## K2Zn3O4 (C2/c, monoclinic)
r²SCAN0 results
calculated widest band gap in the vicinity of the Fermi level: 4.093 eV
calculated occupied-unoccupied gap: 4.093 eV

## SrTl2SnCl6 (R3, rhombohedral), substitutional lead on the thallium site (PbTl) (site 2 of 2), sublattice concentration 1/8
r²SCAN results
calculated widest band gap in the vicinity of the Fermi level: 1.790 eV
calculated occupied-unoccupied gap: 1.024 eV

## MgZn5S5Se (R3m, rhombohedral), neutral zinc self-interstitial (Zn_i), 36-atom supercell
HSE results
calculated widest band gap in the vicinity of the Fermi level: 1.688 eV
calculated occupied-unoccupied gap: 1.688 eV

## ordered AlTa0.5Nb0.5O4 (Cm, monoclinic)
DD-RSH-CAM results
calculated widest band gap in the vicinity of the Fermi level: 6.974 eV
calculated occupied-unoccupied gap: 6.974 eV

## ordered Cd0.875Zn0.125S (Imm2, orthorhombic)
GW (G0W0 from r²SCAN) results
calculated widest band gap in the vicinity of the Fermi level: 1.122 eV
calculated occupied-unoccupied gap: 1.122 eV

## SbAsTe3 (Pnma), P substituting for As, 1 in 8
rVV10 results
calculated widest band gap in the vicinity of the Fermi level: 0.459 eV
calculated occupied-unoccupied gap: 0.459 eV

## Cu2In2SiS6 (Cc, monoclinic), neutral missing copper atom (VCu) (site 2 of 2), 44-atom supercell
HSE results
remark: doubtful: a hybrid seldom loses a moment, so this one has probably kept a false state from its start
calculated widest band gap in the vicinity of the Fermi level: 1.468 eV
calculated occupied-unoccupied gap: 0.000 eV
net spin magnetic moment per cell: 0.000 μB
largest on-site spin moment: 0.205 μB

## ordered In0.5Ga0.375Al0.125P (Cm, monoclinic)
DSH results
calculated widest band gap in the vicinity of the Fermi level: 1.883 eV
calculated occupied-unoccupied gap: 1.883 eV

## Al3NP2 (P3m1, trigonal)
HSE results
calculated widest band gap in the vicinity of the Fermi level: 0.966 eV
calculated occupied-unoccupied gap: 0.966 eV

## In2GaBP4 (Pm, monoclinic), neutral antisite gallium on the indium sublattice (GaIn) (site 1 of 2), 32-atom supercell
r²SCANh results
calculated widest band gap in the vicinity of the Fermi level: 1.073 eV
calculated occupied-unoccupied gap: 1.073 eV

## IrSF (R3m, rhombohedral), substitutional iodine on the sulfur site (IS), sublattice concentration 1/16
DD-r²SCANH results
calculated widest band gap in the vicinity of the Fermi level: 1.387 eV
calculated occupied-unoccupied gap: 0.000 eV
net spin magnetic moment per cell: 1 μB
largest on-site spin moment: 0.180 μB

## Ag2SnGeBr6 (R3), I substituting for Br (site 1 of 2), 1 in 18
r²SCAN results
calculated widest band gap in the vicinity of the Fermi level: 2.816 eV
calculated occupied-unoccupied gap: 2.816 eV

## α-gallium(III) oxide, substitutional hafnium on the gallium site (HfGa), 25% Hf substitution
HSE results
remark: doubtful: a hybrid seldom loses a moment, so this one has probably kept a false state from its start
calculated widest band gap in the vicinity of the Fermi level: 3.274 eV
calculated occupied-unoccupied gap: 0.000 eV
net spin magnetic moment per cell: 0.111 μB
largest on-site spin moment: 0.044 μB
lab value: undoped Ga2O3 (α, corundum, R-3c): band gap = 5.1 eV

## ScIn2AlN4 (P2/m)
MS0 results
calculated widest band gap in the vicinity of the Fermi level: 1.276 eV
calculated occupied-unoccupied gap: 1.276 eV

## Sb2STe2 (Cm, monoclinic), substitutional selenium on the sulfur site (SeS) (3-fold site), sublattice concentration 1/6
ωB97X results
remark: doubtful
calculated widest band gap in the vicinity of the Fermi level: 3.110 eV
calculated occupied-unoccupied gap: 3.110 eV

## distrontium cerate (Pbam, orthorhombic)
EV93 results
calculated widest band gap in the vicinity of the Fermi level: 2.269 eV
calculated occupied-unoccupied gap: 2.269 eV

## InGaAl4P6 (P3m1, trigonal), substitutional germanium on the indium site (GeIn), sublattice concentration 1/4
HSE results
calculated widest band gap in the vicinity of the Fermi level: 1.828 eV
calculated occupied-unoccupied gap: 0.000 eV

## K3LaBr6 (R-3, rhombohedral), substitutional sodium on the potassium site (NaK) (site 1 of 2), sublattice concentration 1/12
HSE results
calculated widest band gap in the vicinity of the Fermi level: 5.738 eV
calculated occupied-unoccupied gap: 5.738 eV

## boron carbide (Cm, monoclinic), substitutional arsenic on the carbon site (AsC) (site 1 of 3), sublattice concentration 1/12
GAM results
calculated widest band gap in the vicinity of the Fermi level: 2.959 eV
calculated occupied-unoccupied gap: 0.000 eV
lab value: undoped B4C (rhombohedral, R-3m): band gap = 2.1 eV (298 K, listed as direct)

## BiNO4 (Aem2, orthorhombic)
DFT-LDA results
calculated widest band gap in the vicinity of the Fermi level: 2.574 eV
calculated occupied-unoccupied gap: 2.574 eV

## Na2MgH4S2O8 (P-1, triclinic), substitutional phosphorus on the oxygen site (PO) (site 4 of 4), sublattice concentration 1/16
HSE06+D3(BJ) results
calculated widest band gap in the vicinity of the Fermi level: 2.739 eV
calculated occupied-unoccupied gap: 1.790 eV
net spin magnetic moment per cell: 1 μB
largest on-site spin moment: 0.356 μB

## half-Heusler TiFeTe
HSE results
calculated widest band gap in the vicinity of the Fermi level: 2.034 eV
calculated occupied-unoccupied gap: 2.034 eV

## α-GeTe (R3m), Cr substituting for Ge, 3.7% Cr
AM05 results
calculated widest band gap in the vicinity of the Fermi level: 0.220 eV
calculated occupied-unoccupied gap: 0.000 eV
lab value: undoped GeTe (R3m): optical gap = 0.8 eV (crystalline, approximate absorption edge, probably Burstein-shifted above the true gap)

## MgBeZn2O4 (I-42m, tetragonal), substitutional gold on the magnesium site (AuMg), sublattice concentration 1/4
DFT-LDA results
calculated widest band gap in the vicinity of the Fermi level: 0.956 eV
calculated occupied-unoccupied gap: 0.000 eV

## GeSi5 (P-6m2)
DD-RSH-CAM results
calculated widest band gap in the vicinity of the Fermi level: 0.905 eV
calculated occupied-unoccupied gap: 0.905 eV

## CdAl4As4S (R3m)
r²SCAN results
calculated widest band gap in the vicinity of the Fermi level: 1.962 eV
calculated occupied-unoccupied gap: 1.962 eV

## beta-LFP, substitutional gallium on the iron site (GaFe), sublattice concentration 1/4
HISS results
remark: doubtful: the cell isn't fully relaxed
calculated widest band gap in the vicinity of the Fermi level: 1.723 eV
calculated occupied-unoccupied gap: 1.138 eV
net spin magnetic moment per cell: 11 μB
largest on-site spin moment: 3.526 μB

## ordered In0.5Ga0.5AlS3 (C2/c, monoclinic)
HSEsol results
calculated widest band gap in the vicinity of the Fermi level: 2.329 eV
calculated occupied-unoccupied gap: 2.329 eV

## SrCaMnSe3 (Cmcm, orthorhombic), substitutional chlorine on the selenium site (ClSe) (6-fold site), sublattice concentration 1/18
HSE results
remark: not the ground state
calculated widest band gap in the vicinity of the Fermi level: 2.025 eV
net spin magnetic moment per cell: 29 μB
largest on-site spin moment: 4.380 μB

## K2CdN12 (C2/m, monoclinic), neutral missing potassium atom (VK), 45-atom supercell
DFT-LDA results
calculated widest band gap in the vicinity of the Fermi level: 2.978 eV
calculated occupied-unoccupied gap: 0.000 eV

## Ag3NbS4 (P-43m, cubic), substitutional zinc on the silver site (ZnAg), sublattice concentration 1/12
HSE results
calculated widest band gap in the vicinity of the Fermi level: 1.331 eV
calculated occupied-unoccupied gap: 0.857 eV
net spin magnetic moment per cell: 1 μB
largest on-site spin moment: 0.290 μB

## MoTlOCl4, substitutional nitrogen on the oxygen site (NO) in a sheet, sublattice concentration 1/4
HSE03 results
calculated widest band gap in the vicinity of the Fermi level: 1.335 eV
calculated occupied-unoccupied gap: 1.335 eV
net spin magnetic moment per cell: 3 μB
largest on-site spin moment: 0.476 μB